formula & space group & case & method & result & experiment \\
\hline
Co2IrPd2 & I4/mmm & double counting: fixed, kelvin: 600 & PBEsol+DMFT at 600 K with a fixed double counting, paramagnetic & band gap of the paramagnetic state from DMFT 0.0 eV; DFT+DMFT mass enhancement factor 2.2; DMFT electronic specific heat coefficient per formula unit 47.3 mJ/(mol K²); largest screened local moment along one axis from paramagnetic DMFT 1.0 μ_B; highest DMFT-calculated instantaneous local moment along the quantization axis 1.73 μ_B & - \\
Nb5B2P & I4/mcm & - & r2SCAN meta-GGA & magnetic moment per atom 0.0 μB/atom & - \\
lithium tetrahydroberyllate (Li2BeH4) & I41/a & - & r2SCAN meta-GGA & magnetic moment per atom 0.0 μB/atom & - \\
NiGeF6 & R-3 & - & r²SCAN+U & magnetic moment per atom 0.0 μB/atom & - \\
layered perovskite K2MgF4 & - & - & r²SCAN+rVV10 & computed energy band gap 7.5 eV & - \\
MoFeSi & Cmcm & - & DFT (PBE) & magnetic moment per atom 0.4 μB/atom & - \\
LiCaN & R-3m & - & r2SCAN meta-GGA & magnetic moment per atom 0.0 μB/atom & - \\
Rh4IrB4 & P63/mmc & - & r2SCAN meta-GGA & magnetic moment per atom 0.0 μB/atom & - \\
CeFe2CP & Cmcm & - & r2SCAN meta-GGA & average volume per atom 14 Å3/atom & - \\
Cu2BeTiS4 & P-42m & - & r²SCAN+rVV10 & volumetric mass density 3.82 g/cc; energy above the convex hull of competing phases 182 meV/atom; atomization energy per atom 4.49 eV per atom & - \\
CrVO3 & R-3 & - & r²SCAN+U & volumetric mass density 5.05 g/cc; energy above the convex hull of competing phases 0 meV/atom & - \\
LaInTe2 & I41md & - & HSE06 hybrid DFT & computed energy band gap 0.5 eV & - \\
Li6Hg2S5 & C2/m & - & r2SCAN meta-GGA & average volume per atom 21 Å3/atom & - \\
BaNiSi3 & I4mm & - & r2SCAN meta-GGA & average volume per atom 18 Å3/atom & - \\
PbGe2O6 & P-31m & - & HSEsol & computed energy band gap 2.0 eV & - \\
pašavaite (Pd3Pb2Te2) & - & - & r²SCAN+rVV10 & volumetric mass density 9.93 g/cc; energy above the convex hull of competing phases 7 meV/atom; atomization energy per atom 3.91 eV per atom; total density of states (TDOS) at E_F 0.23 per eV per atom & density = 10.18 g/cm³ (pašavaite, calculated from X-ray cell) \\